Simulation summary

Formula  Space group  Method  Result
cubic trieuropium tetrasulfide (Eu3S4)  I-43d  DFT (r2SCAN)  ε″ (interband, 0.5 eV) 15; ε″ (interband, 0.75 eV) 7.2; ε″ (interband, 1 eV) 2.4; ε″ (interband, 1.25 eV) 4.9; ε″ (interband, 1.5 eV) 3.9; ε″ (interband, 2 eV) 1.0
monoclinic As3Se4  C2/m  r2SCAN+rVV10  ε″ (interband, 3 eV) 28; ε″ (interband, 5 eV) 2.7
orthorhombic SrCuVO4(OH)  P212121  DFT (r2SCAN)  heat of formation -2.22 eV per atom
TlCr2V3S8  Cm  DFT (r2SCAN)  single-crystal elastic constant C46 9.9 GPa
monoclinic Ti3NbN  C2/m  DFT (r2SCAN)  reflectance at 450 nm 51 %; reflectance at 550 nm 55 %; reflectance at 633 nm 58 %; reflectance at 650 nm 58 %
triclinic C9H11N3S2  P-1  r2SCAN+rVV10  occupation n_3p per S atom 4.0; S 3p-band center vs. VBM (occupied states) -2.12 eV
Ca8Bi5As  I-4  r2SCAN+rVV10  plasma frequency ωp 1.90 eV; vF,rms 2.56 ×10⁵ m/s; interconnect figure of merit ρλ 39.3 ×10⁻¹⁶ Ω m²; min. plasma freq. 1.82 eV; max. plasma freq. 1.95 eV; product of resistivity and electron mean free path along the most favourable axis 36.6 ×10⁻¹⁶ Ω m²
Sc2NiP2  P63/mmc  DFT (r2SCAN)  main component Vzz of the EFG tensor at Sc -0.36 ×10²¹ V/m²; EFG asymmetry parameter η at the Sc site 0.00; magnitude of CQ(Sc) 1.92 MHz; frequency of the uppermost Sc NQR line 0.412 MHz; main component Vzz of the EFG tensor at Ni 3.04 ×10²¹ V/m²; EFG asymmetry parameter η at the Ni site 0.00
trigonal Fr3As2Br9  P-3m1  r2SCAN+rVV10 shifted to the HSE06 gap  calculated absorption onset energy minus bandgap 0.05 eV; E_onset (direct absorption, α = 10/μm) 2.95 eV; absorption coefficient at 589 nm from direct transitions 0.00 per μm; ideal solar cell efficiency η (thickness L = 0.5 μm, direct absorption) 9.2 %
orthorhombic Y3MgC4  Immm  DFT (r2SCAN)  ε″ (interband, 0.5 eV) 30; ε″ (interband, 0.75 eV) 25; ε″ (interband, 1 eV) 21; ε″ (interband, 1.25 eV) 16; ε″ (interband, 1.5 eV) 17; ε″ (interband, 2 eV) 11
monoclinic fluorophenol (C6H5OF)  P21  r2SCAN+rVV10  energy separation ΔE to the next valence band 0.05 eV
rhombohedral Cs5CuBi2  R-3m  r2SCAN+rVV10  energy separation ΔE to the next valence band 0.22 eV